DFT results

| Formula | Space group | Case | Theory | Remark | ω_max(Γ) [1/cm] |
|---|---|---|---|---|---|
| YPd₂Ag₄ | I4/mmm | - | r2SCAN | without LO-TO splitting | 227 |
| AlGe2Sb | I-42d | - | PBEsol | without LO-TO splitting | 362 |
| TaRuCo | P6₃/mmc | - | LDA | without LO-TO splitting | 279 |
| TiIrAl₃ | P3m1 | - | PBEsol | without LO-TO splitting | 404 |
| LaBiAl₂O₆ | Imm2 | - | HSE06 | without LO-TO splitting | 772 |
| TaIr₅Al₄ | P4/mmm | - | PET-OMAD-S (machine-learned potential) | without LO-TO splitting | 419 |
| Mo4W5 | P-3m1 | +4.5% shear strain between [1-100] and [0001] | EAM (force field) | without LO-TO splitting | 257 |
| Na₂SnTeO₆ | R3 | +2% axial strain along [0001] at fixed cross-section | PBEsol | without LO-TO splitting | 646 |
| Cu₂Ge | Fm3̄m | - | PET-MAD-S 1.6 (machine-learned potential) | without LO-TO splitting | 226 |
| InAl₃AsBi₃ | R3m | - | PBEsol | without LO-TO splitting | 336 |
| ZrNiCuAl | F4̄3m | (001) biaxial strain, ε = +0.75% | PBEsol | without LO-TO splitting | 284 |
| HfTi2Ag2NiAl3 | Amm2 | - | MACE-MPA-0 (machine-learned potential) | without LO-TO splitting | 303 |
| BSi2As | I-42d | - | PBEsol | without LO-TO splitting | 742 |
| Ti2PdAl3 | R-3m | - | r2SCAN | without LO-TO splitting | 516 |
| WNi₄Cu | F4̄3m | - | PBEsol | without LO-TO splitting | 474 |
| CsScS₂ | P6₃/mmc | at 3 GPa | r²SCAN+D3(BJ)-ATM | without LO-TO splitting | 386 |
| tetrataenite (NiFe) | - | (110) in-plane biaxial strain of +1.5%, no out-of-plane cell relaxation | PBEsol | without LO-TO splitting | 282 |
| ordered In₀.₂Al₀.₈P | R3m | - | r2SCAN | without LO-TO splitting | 477 |
| MgCd4Se5 | R3m | +1.2% biaxial strain in the (0001) plane | PBEsol | without LO-TO splitting | 290 |
| SnZn4Se5 | Imm2 | -0.5% biaxial strain in the (001) plane | r2SCAN | without LO-TO splitting | 224 |
| aluminum monoxycarbide (Al₂CO) | R3̄m | - | HSE06 | without LO-TO splitting | 792 |
| InGa₂BSb₄ | Pm | (001) biaxial strain, ε = +3% | r2SCAN | without LO-TO splitting | 483 |
| CaLa₂Se₄ | Fd3̄m | lattice fixed to that of SrLa₂Se₄ | PBEsol | without LO-TO splitting | 176 |
| Sc₂NiBi | Amm2 | - | HSE06 | without LO-TO splitting | 227 |
| In2Ga2As3Sb | P3m1 | at 2 GPa | GAM | without LO-TO splitting | 242 |
| WMoCoAl | F4̄3m | - | HSE06 | without LO-TO splitting | 331 |
| CsK₂I₃ | P3̄m1 | - | PBEsol0 | without LO-TO splitting | 125 |
| hexagonal zirconium monoxide | - | - | PET-MAD-S 1.6 (machine-learned potential) | without LO-TO splitting | 552 |
| ordered PbZnS₁.₅Te₀.₅ | Pm | lattice fixed to that of Pb₂Cd₂S₃Te | PBEsol | without LO-TO splitting | 279 |
| Ta₃RuVN₅ | P3m1 | - | PBEsol | without LO-TO splitting | 637 |
| ordered ZnS₀.₄Se₀.₆ | I4̄m2 | - | r2SCAN | without LO-TO splitting | 319 |
| Li₂YRhO₄ | P2/m | - | PBEsol | without LO-TO splitting | 538 |